At the DFT-r2SCAN level, Sr3GaAl3 (C2/m, No. 12) shows a reflectivity at 450 nm of 49 %, a reflectivity at 550 nm of 50 %, a reflectivity at 633 nm of 50 % and a reflectivity at 650 nm of 50 %.

According to DFT-r2SCAN, NiIr2Se4 (Fd-3m, No. 227) has a reflectivity at 450 nm of 47 %, a reflectivity at 550 nm of 44 %, a reflectivity at 633 nm of 41 % and a reflectivity at 650 nm of 42 %.